Compound  Method  Remark  Result
a single Rh adatom at an A step (with a square microfacet) of Ag(111)  transition-state theory on RPBE with r2SCAN+rVV10's prefactor  the same calculation in r2SCAN+rVV10 missed its lab check on barriers; the adatom is metastable, as it's lower once it enters or rearranges the surface  rate per path of descending the step by a hop (25 °C) 3.0 s⁻¹; rate per path of descending the step by a hop (100 °C) 710 s⁻¹; rate per path of descending the step by a hop (250 °C) 360000 s⁻¹; rate per path of descending the step by a hop (400 °C) 1.1e+07 s⁻¹
single Mg adatom at a close-packed step of Nb(110)  transition-state theory on r2SCAN+rVV10 with PBEsol's prefactor  this method missed its lab check on barriers; the program warned about an electronic state; the slab's magnetism may be an artefact  rate per path of descending the step by a hop (25 °C) 1200 s⁻¹; rate per path of descending the step by a hop (100 °C) 89000 s⁻¹; rate per path of descending the step by a hop (250 °C) 1.2e+07 s⁻¹; rate per path of descending the step by a hop (400 °C) 1.9e+08 s⁻¹
lone Ni adatom on stepped Ir(111) at the B step (triangular microfacet)  transition-state theory on RPBE with r2SCAN+rVV10's prefactor  the same calculation in r2SCAN+rVV10 missed its lab check on barriers  rate per path of descending the step by a hop (25 °C) 3.2e+06 s⁻¹; rate per path of descending the step by a hop (100 °C) 5.1e+07 s⁻¹; rate per path of descending the step by a hop (250 °C) 1.2e+09 s⁻¹; rate per path of descending the step by a hop (400 °C) 6.7e+09 s⁻¹
single Sn adatom at a close-packed step of Cu(100)  transition-state theory on RPBE with r2SCAN+rVV10's prefactor  the same calculation in r2SCAN+rVV10 missed its lab check on barriers  rate per path of descending the step by a hop (25 °C) 0.22 s⁻¹; rate per path of descending the step by a hop (100 °C) 91 s⁻¹; rate per path of descending the step by a hop (250 °C) 88000 s⁻¹; rate per path of descending the step by a hop (400 °C) 3.9e+06 s⁻¹
single Ti adatom at a square-microfacet (A-type) step on the Hf(0001) surface  transition-state theory on RPBE with PBEsol's prefactor  the same calculation in r2SCAN+rVV10 missed its lab check on barriers; the slab's magnetism may be an artefact  rate per path of descending the step by a hop (25 °C) 8.3e-11 s⁻¹; rate per path of descending the step by a hop (100 °C) 2.5e-06 s⁻¹; rate per path of descending the step by a hop (250 °C) 0.33 s⁻¹; rate per path of descending the step by a hop (400 °C) 230 s⁻¹
lone Fe adatom on stepped Rh(111) at the B step (triangular microfacet)  transition-state theory on r2SCAN+rVV10 with PBEsol's prefactor  this method missed its lab check on barriers; the slab's magnetism may be an artefact  rate per path of descending the step by a hop (25 °C) 0.75 s⁻¹; rate per path of descending the step by a hop (100 °C) 250 s⁻¹; rate per path of descending the step by a hop (250 °C) 180000 s⁻¹; rate per path of descending the step by a hop (400 °C) 7.2e+06 s⁻¹
single Mn adatom at a close-packed step of Al(100)  transition-state theory on PBEsol with r2SCAN+rVV10's prefactor  the same calculation in r2SCAN+rVV10 missed its lab check on barriers; the adatom is metastable, as it's lower once it enters or rearranges the surface  rate per path of descending the step by a hop (25 °C) 1.1e-09 s⁻¹; rate per path of descending the step by a hop (100 °C) 2.5e-05 s⁻¹; rate per path of descending the step by a hop (250 °C) 2.4 s⁻¹; rate per path of descending the step by a hop (400 °C) 1400 s⁻¹
single V adatom at a close-packed step on V(110)  transition-state theory on RPBE with PBEsol's prefactor  the same calculation in r2SCAN+rVV10 missed its lab check on barriers; functionals disagree on its spin  rate per path of descending the step by a hop (25 °C) 2.3e-09 s⁻¹; rate per path of descending the step by a hop (100 °C) 4.1e-05 s⁻¹; rate per path of descending the step by a hop (250 °C) 2.8 s⁻¹; rate per path of descending the step by a hop (400 °C) 1300 s⁻¹
single Rh adatom at a square-microfacet (A-type) step on the Re(0001) surface  transition-state theory on r2SCAN+rVV10  this method missed its lab check on barriers  rate per path of descending the step by a hop (25 °C) 0.0037 s⁻¹; rate per path of descending the step by a hop (100 °C) 3.8 s⁻¹; rate per path of descending the step by a hop (250 °C) 10000 s⁻¹; rate per path of descending the step by a hop (400 °C) 820000 s⁻¹
a single Pd adatom at an A step (with a square microfacet) of Ru(0001)  transition-state theory on r2SCAN+rVV10 with PBEsol's prefactor  this method missed its lab check on barriers; the slab's magnetism may be an artefact  rate per path of descending the step by a hop (25 °C) 3.1 s⁻¹; rate per path of descending the step by a hop (100 °C) 740 s⁻¹; rate per path of descending the step by a hop (250 °C) 380000 s⁻¹; rate per path of descending the step by a hop (400 °C) 1.2e+07 s⁻¹
lone Pd adatom on stepped Ti(0001) at the B step (triangular microfacet)  transition-state theory on RPBE with PBEsol's prefactor  the same calculation in r2SCAN+rVV10 missed its lab check on barriers  rate per path of descending the step by a hop (25 °C) 1.2e-07 s⁻¹; rate per path of descending the step by a hop (100 °C) 0.00085 s⁻¹; rate per path of descending the step by a hop (250 °C) 21 s⁻¹; rate per path of descending the step by a hop (400 °C) 5600 s⁻¹
single Cu adatom at a close-packed step of Ni(100)  transition-state theory on RPBE  the same calculation in r2SCAN+rVV10 missed its lab check on barriers  rate per path of descending the step by a hop (25 °C) 16 s⁻¹; rate per path of descending the step by a hop (100 °C) 3000 s⁻¹; rate per path of descending the step by a hop (250 °C) 1.2e+06 s⁻¹; rate per path of descending the step by a hop (400 °C) 3.2e+07 s⁻¹
lone Pt adatom on stepped Mg(0001) at the B step (triangular microfacet)  transition-state theory on r2SCAN+rVV10  this method missed its lab check on barriers; the adatom is metastable, as it's lower once it enters or rearranges the surface  rate per path of descending the step by a hop (25 °C) 0.26 s⁻¹; rate per path of descending the step by a hop (100 °C) 97 s⁻¹; rate per path of descending the step by a hop (250 °C) 82000 s⁻¹; rate per path of descending the step by a hop (400 °C) 3.5e+06 s⁻¹
lone Ti adatom on stepped Os(0001) at the B step (triangular microfacet)  transition-state theory on RPBE with r2SCAN+rVV10's prefactor  the same calculation in r2SCAN+rVV10 missed its lab check on barriers  rate per path of descending the step by a hop (25 °C) 0.66 s⁻¹; rate per path of descending the step by a hop (100 °C) 250 s⁻¹; rate per path of descending the step by a hop (250 °C) 220000 s⁻¹; rate per path of descending the step by a hop (400 °C) 9.2e+06 s⁻¹
single Al adatom at a square-microfacet (A-type) step on the Au(111) surface  transition-state theory on RPBE with r2SCAN+rVV10's prefactor  the same calculation in r2SCAN+rVV10 missed its lab check on barriers; a lower site may have been missed; the adatom is metastable, as it's lower once it enters or rearranges the surface  rate per path of descending the step by a hop (25 °C) 3.9e+10 s⁻¹; rate per path of descending the step by a hop (100 °C) 9.6e+10 s⁻¹
a single Ti adatom at a close-packed step of fcc Co(100)  transition-state theory on RPBE  the same calculation in r2SCAN+rVV10 missed its lab check on barriers  rate per path of descending the step by a hop (25 °C) 0.0023 s⁻¹; rate per path of descending the step by a hop (100 °C) 2.4 s⁻¹; rate per path of descending the step by a hop (250 °C) 6900 s⁻¹; rate per path of descending the step by a hop (400 °C) 560000 s⁻¹
single Pd adatom at a close-packed step on Pd(100)  transition-state theory on RPBE with PBEsol's prefactor  the same calculation in r2SCAN+rVV10 missed its lab check on barriers; the slab's magnetism may be an artefact  rate per path of descending the step by a hop (25 °C) 0.0051 s⁻¹; rate per path of descending the step by a hop (100 °C) 4.8 s⁻¹; rate per path of descending the step by a hop (250 °C) 11000 s⁻¹; rate per path of descending the step by a hop (400 °C) 860000 s⁻¹
single Ta adatom at a close-packed step of Pt(100)  transition-state theory on PBEsol with r2SCAN+rVV10's prefactor  the same calculation in r2SCAN+rVV10 missed its lab check on barriers; the adatom is metastable, as it's lower once it enters or rearranges the surface  rate per path of descending the step by a hop (25 °C) 2e-28 s⁻¹; rate per path of descending the step by a hop (100 °C) 2.4e-20 s⁻¹; rate per path of descending the step by a hop (250 °C) 3.8e-11 s⁻¹; rate per path of descending the step by a hop (400 °C) 4.8e-06 s⁻¹